With HSE06+D3(BJ), we obtain for P substituting for Si (next to 1 Si and 3 Te) in Si2Te2I (P-1) (1 in 12) (remark: doubtful) a computed widest gap near the Fermi level of 0.780 eV.
Calculations on Mg2ScVO6 (R3) with DD-RSH-CAM yield a computed widest gap near the Fermi level of 4.979 eV and a computed gap between filled and empty levels of 4.979 eV.
With HSE06, we obtain for Cd-site Rh in Cu2CdSiS4 (#31) (sublattice concentration 1/4) (remark: doubtful) a computed widest gap near the Fermi level of 0.927 eV. In the lab, undoped Cu2CdSiS4 (wurtz-stannite, Pmn21) shows a band gap of 2.45 eV (300 K, indirect).
Calculations on a neutral missing Ga atom (site 4 of 4) in Ga4Se3S (#31) (simulation box of 32 atoms) with HSE06+D3(BJ) (remark: doubtful) yield a computed widest gap near the Fermi level of 1.036 eV, a net spin moment of the cell of 0.500 μB and a largest spin moment on one atom of 0.071 μB.